Computed values

F$_6$InLu [#148], (01-15) face by DFT (r2SCAN) => surface energy σ 0.8 J/m2
BaTiO3 [P63/mmc], (11-23) surface by DFT (r2SCAN) => surface energy σ 1.0 J/m2
LuNi [#221], (211) face, non-spin-polarized by DFT (r2SCAN) => surface energy σ 1.5 J/m2
HfN$_{20}$Nb$_{11}$ [#6], (100) face by DFT (r2SCAN) => surface energy σ 1.0 J/m2
Ga$_3$MnNb$_{11}$O$_{36}$W [#1], (1-10) face by DFT (r2SCAN) => surface energy σ 0.7 J/m2
diaspore (AlHO$_2$) [#62], (100) face by DFT (r2SCAN) => surface energy σ 0.7 J/m2 [experiment: AlHO2 (boehmite, Cmcm): mean surface energy = 0.5 J/m² (surface enthalpy)]
NZr$_2$ [#141], (001) face by r²SCAN+rVV10 => surface energy σ 2.1 J/m2
Cu$_2$MgSi$_2$ [#139], (112) face by DFT (PBEsol) => surface energy σ 1.1 J/m2
Na4AgAsSe [Imma], (001) surface by DFT (r2SCAN) => surface energy σ 0.5 J/m2
La6Cu5Sb8 [I-4], (001) surface by DFT (r2SCAN) => surface energy σ 0.8 J/m2
CaSe [R-3m], (01-15) surface by DFT (r2SCAN) => surface energy σ 0.6 J/m2
Sn6PdPr2 [Cmmm, orthorhombic], (061)-oriented surface by DFT (r2SCAN) => surface energy σ 0.9 J/m2
ordered CoAsTe$_{0.5}$Se$_{0.5}$ [#4], (102) face, non-spin-polarized by r²SCAN+rVV10 => surface energy σ 1.2 J/m2
CaTe [#194], (10-10) face by r²SCAN+rVV10 => surface energy σ 0.7 J/m2
Y2In12Sn10PTe23 [Imm2], (011) surface by r²SCAN+rVV10 => surface energy σ 0.4 J/m2
Cu6TaO8Cl [Fm-3m], (110) surface by r²SCAN+U+rVV10 (remark: may be polar) => surface energy σ 1.3 J/m2
Dy$_2$NiSn$_6$ [#65], (110) face, non-spin-polarized by DFT (r2SCAN) => surface energy σ 0.9 J/m2
Ir$_8$NaO$_{48}$Sr$_{15}$Ta$_8$ [#1], (001) face by DFT (r2SCAN) (remark: may be polar) => surface energy σ 1.4 J/m2
Mg8MoCd7Sn16As32 [P-4], (001) surface by r²SCAN+rVV10 => surface energy σ 0.8 J/m2
ordered Ga$_2$Al$_2$Ge$_{0.25}$Si$_{0.75}$Sb$_2$Te [#16], (102) face by r²SCAN+rVV10 => surface energy σ 0.8 J/m2
ordered Cs$_{0.5}$Rb$_{0.5}$CO$_2$ [#62], (001) face by r²SCAN+rVV10 => surface energy σ 0.4 J/m2
BiClHgO$_2$ [#12], (001) face by r²SCAN+D4 => surface energy σ 0.4 J/m2
Ta2Be17 [R-3m], (01-12) surface by DFT (r2SCAN) => surface energy σ 2.8 J/m2
ordered Hg$_{0.25}$Cd$_{0.75}$S [#215], (210) face by r²SCAN+rVV10 => surface energy σ 0.6 J/m2